First-principles data

We ran HSE06 (on a learned potential's structures, which DFT didn't relax again where its forces were small, with any size correction from that potential's own relaxations, and in HSE06's lattice) on Li4(BH4)(NH2)3 in I2_13 and found that its Li vacancy migration barrier for 3D diffusion (HSE06) is 0.40 eV. When Li2MnSnO4 in P4_1 (ion: Li, by: vacancy, directions: 3) is calculated with a search for hops corrected in HSE06 (with a learned potential, which alone relaxed some or all structures) (remark: here with no correction for the supercell's size), the Li vacancy migration barrier for 3D diffusion (HSE06) is 0.22 eV. We ran HSE06 (on a learned potential's structures, which DFT didn't relax again where its forces were small, with any size correction from that potential's own relaxations, and in HSE06's lattice) on Li3N in P6_3/m (ion: Li, by: vacancy, directions: 3) and found that its Li vacancy migration barrier for 3D diffusion (HSE06) is 0.33 eV.